Task: estimate the DFT (r2SCAN) result for C trapped at a vacancy in cubic V (vanadium) [Im-3m] (vacancy creation plus C insertion beside 6 V, CH4 dissociating to supply C and give off H2) (remark: not checked against measurements; run without spin, though r2SCAN would give the crystal moments).
Answer: solution energy without ZPE correction 2.34 eV and dissolution energy including zero-point vibrational energy 1.79 eV

Q: What does r²SCAN on r²SCAN+rVV10 geometries give for one triplet O2 molecule in non-crystalline SiCN hydrogenated to 21 at.% H (cell formula Si46N32C26H28) (lowest-energy solute site in one amorphous cell, centred 2.18 Å from the nearest atom of the solute-free host, minimum solute–host separation r(O–H) = 2.04 Å) (remark: not checked against measurements; the glass is a bond-switching model; the search can miss sites where the gas takes an electron or reacts; for the intact gas, which may also react with the glass; the gas is partly an ion, which semilocal DFT favours; some of the gas's spin passes to the glass; another electronic state may be lower)?
A: The ΔE_sol (free gas → dissolved state, negative if exothermic) is -0.29 eV.

Task: estimate the RPBE on rescaled r²SCAN geometries result for Br trapped at a vacancy in hexagonal Ru (ruthenium) [P6_3/mmc] (Br adjacent to 12 Ru, relative to the vacancy-free host and Br2 gas) (remark: not checked against measurements).
Answer: solution energy without ZPE correction 4.13 eV and ΔE_sol (with r2SCAN ZPE correction) 4.14 eV

Q: What does DFT (r2SCAN) give for a molybdenum interstitial defect in trigonal Ta2N (ditantalum nitride) [P-31m] (remark: not checked against measurements; a lower, disordered structure isn't counted; it pushes an atom of N off its site)?
A: The solution energy of Mo relative to bulk Mo is 8.37 eV.

Q: What does DFT (r2SCAN) give for amorphous WN with one added Ge atom (relaxed from the largest voids, site-averaged) (remark: not checked against measurements; a learned potential made the glass)?
A: The solution energy referenced to bulk Ge is 1.30 eV.

Q: What does optB86b-vdW on r²SCAN geometries give for a ruthenium-on-nitrogen substitution in tetragonal Mo2N (dimolybdenum nitride) [I4_1/amd] (rich conditions defined by equilibrium with the elemental solids or by vacancy formation energies falling to zero, other intermetallic or compound phases disregarded) (remark: not checked against measurements; the host's order may not be its lowest; the perfect host can distort, which makes this less sure)?
A: The Ru impurity formation energy in the Mo-rich limit, referenced to bulk Ru is 5.84 eV and the Ru impurity formation energy in the N-rich limit, referenced to bulk Ru is 6.34 eV.

Q: What does DFT (r2SCAN) give for B trapped at a vacancy of Al in Ti2AlC [P63/mmc] (B next to 4 Al and 4 Ti, including the vacancy's formation, B taken from α-rhombohedral B, removed Al referred to the pure element) (remark: not checked against measurements)?
A: The solution energy without ZPE correction is 2.41 eV.

Task: estimate the DD-PBE0 on r²SCAN geometries result for amorphous SiO2 with one added Al atom (q = +3 e, Fermi level in mid-gap, arithmetic mean over the global-minimum sites of the cells) (remark: not checked against measurements; a learned potential made the glass).
Answer: E_sol vs. isolated Al atom -1.41 eV

Q: What does r²SCAN on r²SCAN+rVV10 geometries give for one He atom in a-Ga2O3 (lowest-energy solute site in one amorphous cell, centred 2.43 Å from the nearest atom of the solute-free host, minimum solute–host separation r(He–O) = 2.50 Å) (remark: not checked against measurements; a learned potential made the glass)?
A: The ΔE_sol (free gas → dissolved state, negative if exothermic) is 0.17 eV.

Q: What does PBEsol on rescaled r²SCAN geometries give for O trapped at a vacancy of Al in trigonal Ni2Al3 [P-3m1] (the lowest of the inequivalent Al sites, O next to 3 Al, one Ni atom moved from its own site to a site of Al, including the vacancy's formation, O taken from O2 gas, removed Al referred to the pure element) (remark: not checked against measurements)?
A: The solution energy without ZPE correction is -0.21 eV and the ΔE_sol (with r2SCAN ZPE correction) is -0.18 eV.

Task: estimate the RPBE on rescaled r²SCAN geometries result for F trapped at a vacancy of Ti in TiSi2 [Fddd] (F next to 1 Si and 1 Ti, including the vacancy's formation, F taken from HF with release of H2, removed Ti referred to the pure element) (remark: not checked against measurements).
Answer: solution energy without ZPE correction 5.06 eV and ΔE_sol (with r2SCAN ZPE correction) 5.00 eV

Q: What does r²SCAN+rVV10 give for one H2 molecule in amorphous hydrogenated silicon nitride (SiN:H) with 20 atomic percent hydrogen (simulation cell Si44N62H26) (most stable location in one simulation box, center-to-nearest-atom distance in undisturbed glass: 2.17 Å, shortest H···H contact: 2.12 Å) (remark: not checked against measurements; the glass is a bond-switching model)?
A: The ΔE_sol (free gas → dissolved state, negative if exothermic) is -0.07 eV and the solution-energy zero-point correction ΔE_ZPE is 0.10 eV.